DFT results

Q: What does TM give for a neutral vacant aluminum site (site 2 of 3) in Zr2NiAl8 (space group P4/mmm) (33-atom supercell, referenced to the pure elements) (remark: doubtful: it includes the strain energy of another functional's geometry)?
A: The formation energy is 1.5 eV.

Q: What does DFT-HSE06 give for the (010) facet of InSb2Se (space group P-1) (film 7.0 angstroms in thickness)?
A: The computed band gap is 1.6 eV.

Task: estimate the BLYP result for a film with its surfaces parallel to the (11-20) planes of CuIrS2 (roughly 14 angstroms thick, using the ordered phase's crystallographic axes, outermost iridium atoms replaced by titanium).
Answer: computed band gap 0.0 eV

Q: What does PET-MAD-S 1.6 (machine-learned potential) give for a neutral vacant antimony site in Sr4Bi2Sb (space group I-42d) (28-atom supercell, referenced to the pure elements)?
A: The formation energy is 0.9 eV.

Task: estimate the DFT-r2SCAN result for calcium replacing bismuth in rhombohedral BiAlO3 (1 of 8 replaced).
Answer: substitution energy -3.1 eV

Task: estimate the DFT-HSE06 result for K2PbSSe (space group P2_1/m).
Answer: lattice constant a 9.120 Å, lattice constant b 4.366 Å, lattice constant c 9.584 Å, density 3.555 g/cm³, mean distance to the nearest neighbour 2.853 Å and β of the conventional cell 104.0 °

Task: estimate the PET-OMAD-S (machine-learned potential) result for a neutral vacant tin site in Ti5Sn2 (space group C2/m) (28-atom simulation cell, Sn-rich chemical potentials).
Answer: formation energy 3.5 eV

Task: estimate the DFT-r2SCAN result for sulfur replacing selenium (site 7 of 7) in Mg3Zn4Se7 (space group R3m) (1 of 21 replaced).
Answer: substitution energy -0.4 eV

Task: estimate the PBEsol0 result for S substituting for Br in Ba2HgO2Br2 (space group C2/m) (1 in 8).
Answer: computed gap between filled and empty levels 2.546 eV, net spin moment of the cell 1 μB and largest spin moment on one atom 0.702 μB

Task: estimate the PET-OMAD-S (machine-learned potential) result for TiAuZn2 (space group Fm-3m).
Answer: longitudinal speed of sound in a polycrystal 4.300 km/s, transverse speed of sound in a polycrystal 2.094 km/s and elastic Debye temperature 285.8 K

Task: estimate the DFT-PBEsol result for a film with its surfaces parallel to the (100) planes of V2MoAu (roughly 9 angstroms thick, using the ordered phase's crystallographic axes) (remark: doubtful: the cells may be in different spin or electronic states, so their differences needn't come from the stated change).
Answer: mean distance to the nearest neighbour 2.537 Å and height between the outermost atoms 8.026 Å

Task: estimate the HSEsol result for the (110) surface of CaLa5 (space group P4/mmm) (7.7 Å film) (remark: doubtful).
Answer: density of states within about 0.2 eV of the Fermi level 1.195 states/eV per atom

Q: What does DFT-PBEsol give for W substituting for Nb in Zr2NbSi2 (space group P4/mbm) (1 in 6)?
A: The density of states within about 0.4 eV of the Fermi level is 0.450 states/eV per atom.

Q: What does DFT (LDA) give for carbon replacing germanium (next to 2 Ge and 2 Si) in Sn3Ge4Si5 (space group Pm) (1 of 8 replaced)?
A: The density of states within about 0.4 eV of the Fermi level is 0.126 states/eV per atom.

Q: What does r2SCAN+rVV10 give for the (010) facet of Co2V2O7 (space group C2/m) (film 12.7 angstroms in thickness)?
A: The net magnetic moment is 0.5 μB per atom.

Task: estimate the DFT-r2SCAN result for Ca substituting for Zr (6-fold site) in Zr3AlC2 MAX phase (space group P63/mmc) (1 in 18).
Answer: density of states within about 0.4 eV of the Fermi level 0.292 states/eV per atom

Q: What does DFT-r2SCAN give for Sc2Rh4ZnGa (space group P4/mmm)?
A: The density of states within about 0.4 eV of the Fermi level is 0.313 states/eV per atom.

Q: What does PBEsol+DMFT give for the (110) facet of Sc2NbZn (space group P4/mmm) (film 4.3 angstroms in thickness)?
A: The computed band gap is 0.0 eV.

Q: What does DFT-HSE06 give for Sr2Pd3 (space group Cmce) (remark: doubtful: it includes the strain energy of another functional's geometry)?
A: The formation energy is -0.7 eV per atom.

Task: estimate the DFT-r2SCAN result for a neutral vacant nitrogen site (next to 2 Ca, 3 Hf and 1 Sc) in CaScHf2N4 (space group Imma) (32-atom supercell).
Answer: density of states within about 0.4 eV of the Fermi level 0.188 states/eV per atom

Task: estimate the DFT-r2SCAN result for TaNb2Mo9 (space group Immm).
Answer: density of states within about 0.4 eV of the Fermi level 0.492 states/eV per atom, shear modulus (Hill average) 109.5 GPa, Young's modulus (Hill average) 287.0 GPa, energy of mixing from NbMo3 and TaMo3 in the Fm-3m structure -0.101 meV/atom, Poisson's ratio (Hill average) 0.310 and longitudinal speed of sound in a polycrystal 6.138 km/s

Q: What does DFT-r2SCAN give for a neutral Ge-on-Sn antisite (site 2 of 2) in SnGe2Si2 (space group Imm2) (30-atom cell, from the pure elements)?
A: The formation energy is -0.3 eV.

Q: What does DFT-PBEsol give for boron replacing phosphorus in SrPdP (space group I4_1md) (1 of 10 replaced)?
A: The density of states within about 0.4 eV of the Fermi level is 0.430 states/eV per atom.

Q: What does DFT-r2SCAN give for Lu substituting for In in InBi (space group P4/nmm) (6.25% Lu) (remark: doubtful: it relaxed to a cell whose proportions differ from the given one's by over 8%)?
A: The density of states within about 0.4 eV of the Fermi level is 0.298 states/eV per atom.